Calculated properties

Zr₃Mo₃Sb₄Te₁₀ in R3m was studied in r²SCAN+rVV10, where its V/N equals 24.4 Å3/atom.